Calculated properties

Task: estimate the r2SCAN+U result for the (10-14) face of Ni2O3 (space group R-3).
Answer: E_surf 1.5 J m-2

Task: estimate the r2SCAN+rVV10 result for the (211) face of Ba4HfAs4 (space group P-43n) (remark: may be polar).
Answer: E_surf 0.9 J m-2

Q: What does r2SCAN meta-GGA give for the (102) face of BeGeB2N4 (space group I-42m)?
A: The ionization potential (IP) is 5.6 eV.

Task: estimate the r2SCAN meta-GGA result for K4BaZn6P6 (space group P312).
Answer: E_f -0.6 eV per atom

Task: estimate the Boltzmann equation in the hybrid HSE06, with Cu's mass set to 106.4 result for CuPdO2 (space group Pmna) (temperature: 300, mass of: Cu, mass: 106.4) (remark: without scattering by spins).
Answer: direction-averaged lattice thermal conductivity κ_lat at 300 K from the HSE06 phonon BTE with one element's atomic mass altered 57.80 W/m·K, lattice thermal conductivity along the most conductive direction at 300 K from the Boltzmann transport equation (HSE06, atomic mass of one element changed) 60.42 W/m·K, smallest eigenvalue of κ_lat (HSE06, phonon BTE, T = 300 K, one element's mass altered) 54.15 W/m·K, phonon thermal conductivity anisotropy (highest/lowest direction) at 300 K from the Boltzmann equation in HSE06, with mass substitution on one element 1.12, average κ_L without isotope scattering at 300 K (HSE06 BTE, one element's mass modified) 62.05 W/m·K and a-axis lattice thermal conductivity at 300 K (BTE, HSE06, atomic mass of one element modified) 54.15 W/m·K

Q: What does DD-r2SCANH with spin-orbit coupling give for Nb3TeIBr3Cl3 (space group Cm)?
A: The calculated band gap E_g is 1.7 eV.

Task: estimate the r2SCAN meta-GGA result for the (001) face of CoNiBe2 (space group P4/mmm) (spin polarization neglected).
Answer: E_surf 2.7 J m-2

Task: estimate the Boltzmann equation in PET-MAD, on a structure that the potential relaxed and DFT didn't result for NbBO4 (space group I4_1/amd) (temperature: 300).
Answer: fractional contribution of the wave-like channel to κ_ph at T = 300 K from the BTE using a machine-learning potential (MLP) 1.73 %, four-phonon scattering fraction for heat-carrying phonons at 300 K (BTE, MLIP) 2.9 %, phonon mean free path at 50% cumulative lattice thermal conductivity at 300 K (BTE, machine-learning potential) 96.2 nm, κ_lat (a axis, 300 K, MLIP-BTE) 30.53 W/m·K, MLIP-based phonon thermal conductivity in the b direction at 300 K from Boltzmann transport theory 30.53 W/m·K and κ_L along c at 300 K (MLIP-BTE) 44.13 W/m·K